Computed values

| compound | space group | system | functional | remark | result |
|---|---|---|---|---|---|
| monoclinic CdZn₃S₃Te | Cm | +3% strain along the [100] axis, no transverse cell relaxation | Stillinger-Weber (force field) | - | lowest ω_opt(Γ) (< 0 if imaginary) 75.96 cm-1 |
| monoclinic LiLa₂NbO₆ | P2₁/c | biaxially strained by +1% in the (001) plane | HSE06 | - | calculated Eg^dir 5.139 eV |
| orthorhombic In₅P₄Sb | Imm2 | biaxially strained by -3.6% in the (100) plane | PBEsol | - | volume 26 Å³/atom |
| tetragonal Ta₄GaSi | I422 | - | r2SCAN | - | density of states N(E) averaged over approximately EF ± 0.2 eV 0.497 states/eV per atom; direction-averaged ωp 3.670 eV; in-plane Drude plasma frequency 2.607 eV; ωp ∥ c 5.178 eV; bulk resistivity × MFP, directional mean 16.09 10⁻¹⁶ Ω m²; basal-plane ρλ 28.56 10⁻¹⁶ Ω m² |
| orthorhombic RhCu | Amm2 | - | optPBE-vdW | - | ΔEf 0.1 eV atom⁻¹ |
| triclinic Cu₂HgBrCl₂I | P1 | +1.6% equibiaxial strain in (001), other strain components zero | r2SCAN | without LO-TO splitting | ω_max(Γ) 235 cm-1 |
| monoclinic Bi₂TlO₄F | C2/m | - | PBEsol | - | length of lattice vector a 10.77 Å; b lattice parameter 3.475 Å; c lattice constant 6.752 Å; crystallographic density Dx 10.13 g/cm^3; mean distance to the closest neighbouring atom 2.315 Å; conventional unit-cell parameter β 113.8 deg |
| tetragonal BaCaGa | I4mm | - | r2SCAN | - | phonon-limited basal-plane resistivity at 300 K 39.79 μΩ-cm; phonon-limited electrical resistivity ρc at 300 K 71.55 μΩ-cm; electron-phonon coupling constant λ 0.438; mean free path of electrons at 300 K 4.823 nm |
| NaLaSe2 | R-3m | - | PBE0@PBE | - | calculated energy gap 3.6 eV |
| InGa2SbAs4 | Pmm2 | - | AM05 | - | density of states N(E) averaged over approximately EF ± 0.2 eV 0.290 states/eV per atom |
| orthorhombic Nb₂Mo₄IrPt | Pmmm | - | PBEsol | - | lowest ω_opt(Γ) (< 0 if imaginary) 63.94 cm-1 |
| LiSn2Br5 | P1 | - | DD-r2SCANH+SOC | - | calculated Eg^dir 3.069 eV |